{"compound": "CaPdIn4", "space_group": "Cmcm", "method": "r2SCAN", "calculated energy gap [eV]": 0.00}
{"compound": "LaH2Br", "space_group": "R-3m", "method": "r2SCAN+D3(BJ)", "calculated energy gap [eV]": 2.67}
{"compound": "Mo-Cu compound MoCu5", "space_group": "Cmmm", "system": "keeping the MoIr5 lattice", "method": "BEEF-vdW", "calculated energy gap [eV]": 0.00}
{"compound": "FeO2Cl", "space_group": "C2/m", "method": "HSE06", "calculated energy gap [eV]": 1.55}
{"compound": "Bi2Si3O9", "space_group": "P63/m", "system": "at a pressure of 6 GPa", "method": "HSE06", "calculated energy gap [eV]": 4.96}
{"compound": "C2H18CdN2O12S2", "space_group": "P-1", "system": "+0.8% (001) biaxial strain", "method": "r2SCAN+D3(BJ)", "calculated energy gap [eV]": 5.42}
{"compound": "CsMg3ZnPAs2", "space_group": "Pmm2", "method": "r2SCAN", "calculated energy gap [eV]": 1.46}
{"compound": "Pt-Au compound PtAu15", "space_group": "P-6m2", "method": "HSE06", "calculated energy gap [eV]": 0.00}
{"compound": "rhombohedral LiNbO3", "space_group": "R3c", "method": "GW (G0W0@PBE)", "calculated energy gap [eV]": 5.00, "experiment": "optical gap = 3.9 eV (single crystal)"}
{"compound": "IrTeBr", "space_group": "Pmmn", "method": "LDA", "calculated energy gap [eV]": 0.00}
{"compound": "Ca-Pt-Au compound Ca2PtAu", "space_group": "Amm2", "system": "uniaxial strain ε = +2.4% along [100]", "method": "WC", "calculated energy gap [eV]": 0.00}
{"compound": "lithium magnesium platinum arsenide (LiMgPtAs)", "space_group": "F-43m", "method": "PBEsol", "calculated energy gap [eV]": 0.00}